Formula & Space group & Case & Functional & Remark & Integrated p spin density inside the atomic PAW sphere [electrons] \\
\hline
tetragonal O$_3$SrTi & - & Os$_{Ti}$ center, charge +3, spin 1/2, about C1 symmetry, nucleus: O with 1 Os at 1.82 Å, 1 Ti at 2.21 Å and 2 Sr at 2.75 to 2.80 Å, 1.82 Å from the atom with the most spin & HSE06 & some of the distortion may be the host's own & -0.024 \\
alpha-quartz O$_2$Si & - & (Li$_{i}$–C$_{O}$) defect complex, charge 0, spin 1/2, about C1 symmetry, nucleus: O with 2 Si at 1.61 to 1.62 Å, 2.81 Å from the atom with the most spin & HSE06 & - & 0.017 \\
cubic Y2O3 & Ia-3 & Si on Y's site next to a vacancy of O, charge 0, spin 1/2, on the Y site with 6 O at a mean 2.28 Å, about C1 symmetry, nucleus: O with 4 Y at 2.24 to 2.31 Å, 3.48 Å from the atom with the most spin & HSE06 & this charge is never the stable one & 0.013 \\
BN & F$\bar{4}$3m & vanadium dopant on a B site, charge -1, spin 3/2, about C3v symmetry, nucleus: N with 4 B at 1.53 to 1.57 Å, 4.03 Å from the atom with the most spin, mean of 3 alike & HSE06 & - & 0.004 \\
monoclinic O$_2$Zr & P2$_1$/c & (V$_{O}$–Ga$_{Zr}$) defect complex, charge +2, spin 1/2, on the O site with 3 Zr at a mean 2.09 Å, about C1 symmetry, nucleus: O with 1 Ga at 1.97 Å and 2 Zr at 2.18 to 2.68 Å, with the most spin & HSE06 & - & 0.688 \\
α-GaN & - & (Sc$_{Ga}$–Ca$_{Ga}$) defect complex, charge 0, spin 1/2, about C1 symmetry, nucleus: N with 4 Ga at 1.92 to 1.96 Å, 2.88 Å from the atom with the most spin & HSE06 & - & 0.045 \\
A-type La$_2$O$_3$ & - & (H$_{i}$–Ge$_{La}$) defect complex, charge +1, spin 1/2, about Cs symmetry, nucleus: O with 1 Ge at 1.93 Å and 3 La at 2.53 to 2.58 Å, 1.93 Å from the atom with the most spin, mean of 2 alike & HSE06 & this charge is never the stable one & 0.109 \\
corundum (Al$_2$O$_3$) & - & (Hf$_{Al}$–F$_{O}$) defect complex, charge -1, spin 1/2, about C1 symmetry, nucleus: O with 3 Al at 1.82 to 1.99 Å and 1 Hf at 2.12 Å, 2.12 Å from the atom with the most spin & HSE06 & - & 0.020 \\
polar orthorhombic HfO$_2$ & Pca2$_1$ & Mg$_{Hf}$ center, charge -1, spin 1/2, about C1 symmetry, nucleus: O with 2 Hf at 1.99 to 2.07 Å and 1 Mg at 2.15 Å, 2.67 Å from the atom with the most spin & HSE06 & this charge is never the stable one; the electron may be partly the host's own & 0.032 \\
HfO$_4$Si & I4$_1$/amd & (V$_{O}$–Si$_{Hf}$) defect complex, charge -1, spin 1/2, about C1 symmetry, nucleus: O with 2 Si at 1.67 to 1.76 Å and 1 Hf at 2.23 Å, 1.76 Å from the atom with the most spin & HSE06 & - & 0.020 \\
rutile GeO$_2$ & P4$_2$/mnm & Zn$_{Ge}$ center, charge 0, spin 1, about Cs symmetry, nucleus: O with 2 Ge at 1.81 to 1.83 Å and 1 Zn at 1.95 Å, 4.04 Å from the atom with the most spin & HSE06 & - & 0.058 \\
bixbyite In$_2$O$_3$ & - & (Sn$_{In}$–N$_{O}$) defect complex, charge +1, spin 1/2, on the In site with 6 O at a mean 2.18 Å, about C1 symmetry, nucleus: O with 1 Sn at 2.11 Å and 3 In at 2.21 to 2.29 Å, 2.82 Å from the atom with the most spin & HSE06 & - & 0.036 \\
ordered Hf$_{0.5}$Zr$_{0.5}$O$_2$ & Pc & (Ta$_{Hf}$–Al$_{Zr}$) defect complex, polar orthorhombic phase, Hf and Zr in alternate (001) planes, charge +1, spin 1/2, about C1 symmetry, nucleus: O with 1 Al at 1.98 Å, 1 Zr at 2.04 Å and 1 Hf at 2.15 Å, 2.43 Å from the atom with the most spin & HSE06 & a lower, rearranged state exists & 0.105 \\
beta-Ga$_2$O$_3$ & C2/m & (Li$_{Ga}$–Fe$_{Ga}$) defect complex, charge -1, spin 2, on the Ga site with 4 O at a mean 1.84 Å and the Ga site with 6 O at a mean 2.00 Å, about C1 symmetry, nucleus: O with 2 Ga at 1.84 to 1.85 Å and 1 Fe at 1.93 Å, 1.93 Å from the atom with the most spin & HSE06 & - & 0.054 \\
anatase O$_2$Ti & - & (F$_{O}$–Al$_{Ti}$) defect complex, charge +1, spin 1/2, about C1 symmetry, nucleus: O with 1 Al at 1.94 Å and 2 Ti at 2.07 to 2.28 Å, with the most spin & HSE06 & a lower, rearranged state exists & 0.707 \\